First-principles data

1. In₃N₂P (P1, No. 1), S on the N site (S_{N}) (site 2 of 4), site fraction 1/16: HSE06 calculated gap between filled and empty levels 0.000 eV
2. niobium cobalt germanide (NbCoGe) (F4̄3m, No. 216), neutral Nb vacancy (V_{Nb}), 48-site supercell: PBEsol calculated gap between filled and empty levels 0.000 eV
3. In₆GaP₆Sb (Cm, No. 8), neutral antisite Ga on the In sublattice (Ga_{In}) (site 1 of 6), 42-site supercell: WC calculated gap between filled and empty levels 0.000 eV
4. wurtzite BN, Fe on the B site (Fe_{B}), site fraction 1/36: r2SCAN+rVV10 calculated gap between filled and empty levels 1.192 eV
5. KSnFI₂ (P2₁/m, No. 11), Te on the I site (Te_{I}) (5-fold site), site fraction 1/12: ωB97X calculated gap between filled and empty levels 5.103 eV, net spin moment of the cell 1 μB, largest spin moment on one atom 0.308 μB
6. Ga₈PAs₄Sb₃ (Cm, No. 8): LDA calculated gap between filled and empty levels 0.120 eV
7. Cd₃ZnSTe₃ (Amm2, No. 38), neutral antisite Zn on the Cd sublattice (Zn_{Cd}) (next to 1 S and 3 Te), 32-site supercell: BLYP calculated gap between filled and empty levels 0.075 eV
8. Sn₃Ge₃Si (Cm, No. 8), neutral antisite Ge on the Si sublattice (Ge_{Si}) (site 1 of 2), 42-site supercell: HISS calculated gap between filled and empty levels 0.019 eV
9. Pb4Sn4S7Se (Pm), neutral S vacancy (site 7 of 7), 32-atom cell: HSE06 calculated gap between filled and empty levels 0.000 eV
10. magnesium mercury telluride (MgHg₆Te₇) (Cm, No. 8): HSEsol calculated gap between filled and empty levels 0.065 eV
11. Cs4SSe (R-3m), neutral S vacancy, 24-atom cell: HSE06 (remark: doubtful) calculated gap between filled and empty levels 0.965 eV
12. indium gallium antimonide (In₅GaSb₆) (P2, No. 3), neutral Sb vacancy (V_{Sb}) (next to 1 Ga and 3 In), 24-site supercell: r2SCAN calculated gap between filled and empty levels 0.000 eV
13. Cd2HgS2Te (I-4m2), Sb substituting for Te, 1 in 5: r2SCAN calculated gap between filled and empty levels 0.000 eV
14. intermetallic MgZrRhIn (F4̄3m, No. 216), neutral antisite Mg on the Zr sublattice (Mg_{Zr}), 32-site supercell: HSE06 calculated gap between filled and empty levels 0.000 eV, largest spin moment on one atom 0.121 μB
15. magnesium nickel oxide (MgNi₂O₄) (I4₁/amd, No. 141), Ca on the Mg site (Ca_{Mg}), site fraction 1/4: r2SCAN+rVV10 calculated gap between filled and empty levels 0.000 eV
16. HgZn₂SeTe₂ (P3m1, No. 156), Al on the Zn site (Al_{Zn}) (site 2 of 4), site fraction 1/12: optPBE-vdW calculated gap between filled and empty levels 0.000 eV